DFT results

According to r2SCAN, the (01-12) surface of NaTaO3 (R-3c) has a surface energy of 1.27 J/m2.